Task: estimate the r2SCAN meta-GGA result for a self-trapped hole in Ag2InBS4 in I-4 (remark: no self-trapped carrier was found).
Answer: trapping energy 0.00 eV

Q: What does r2SCAN meta-GGA give for a triclinic CuCd2(PO4)2(001) slab in No. 2 (O-terminated, with O and Cd beneath)?
A: The surface energy is 0.5 J/m2.

Q: What does r2SCAN meta-GGA give for an orthorhombic La2Sn5(010) slab in No. 65 (Sn-terminated, with La beneath)?
A: The outer atoms move out from slab middle (Sn) is -0.73 Å.

Task: estimate the r2SCAN with HSE06 band edges result for a native Li interstitial in cubic Li3NbO4 (lithium orthoniobate) in No. 217 (growth conditions most conducive to defect formation) (remark: further charges may be stable).
Answer: formation energy with Fermi level at valence band top (charge +1) -3.04 eV, formation energy with Fermi level at valence band top (charge 0) 1.53 eV and formation energy with Fermi level at valence band top (charge -1) 7.13 eV

Q: What does r2SCAN with HSE06 band edges give for an interstitial H atom in tetragonal NaPrO2 in No. 141 (growth conditions most conducive to defect formation)?
A: The formation energy with Fermi level at valence band top (charge +1) is -1.58 eV and the formation energy with Fermi level at valence band top (charge -1) is 5.23 eV.

Task: estimate the r2SCAN+U result for the (10-1) surface of Co2P3O10 in P-1 (ending in O over O, P, O and Co).
Answer: outer atoms move out from slab middle (O) -0.04 Å

Q: What does r2SCAN with HSE06 band edges give for an O atom occupying a F lattice site in monoclinic SrYF5 in No. 15 (reduced coordinates (0, 0.88, 0.25), position 4e)?
A: The unpaired electrons (charge +3) is 0.00, the unpaired electrons (charge +2) is 1, the unpaired electrons (charge +1) is 2, the unpaired electrons (charge 0) is 1 and the unpaired electrons (charge -1) is 0.00.

Task: estimate the HSE06 hybrid DFT result for migration of the N interstitial in α-quartz germania in No. 152 (q = -1).
Answer: migration barrier (in all three dimensions) 1.88 eV